rev-vdW-DF2 run on α-MoTe2, +1% biaxial strain in the (0001) plane finished: lattice parameter a = 3.569 Å, c = 13.99 Å, crystal density = 7.555 g/cm^3, mean nearest-neighbour (NN) spacing = 2.738 Å, shortest Te–neighbor distance in the first coordination shell = 2.738 Å, longest Te bond length in the first coordination shell = 2.738 Å [observed: unstrained MoTe2 (hexagonal, P63/mmc): density = 7.7 g/cm³ (298 K); unstrained MoTe2 (trigonal prismatic coordination, P63/mmc): a = 3.517 Å]
PBEsol run on Si6TaWZr (#3), +0.75% uniaxial strain along [010] finished: lattice parameter a = 4.760 Å, unit cell dimension b = 6.632 Å, c = 4.777 Å, crystal density = 7.893 g/cm^3, mean nearest-neighbour (NN) spacing = 2.569 Å, shortest W–neighbor distance in the first coordination shell = 2.576 Å
r2SCAN run on In3GaTe2Se2 (F222), +2% uniaxial strain along [001] finished: lattice parameter a = 7.005 Å, unit cell dimension b = 11.53 Å, c = 12.02 Å, crystal density = 5.658 g/cm^3, mean nearest-neighbour (NN) spacing = 2.888 Å, shortest In–neighbor distance in the first coordination shell = 2.624 Å
PBEsol run on O7Sc2Ti2 (#12) finished: lattice parameter a = 6.343 Å, unit cell dimension b = 8.876 Å, c = 5.164 Å, crystal density = 3.454 g/cm^3, mean nearest-neighbour (NN) spacing = 1.871 Å, β angle of the conventional unit cell = 100.2 °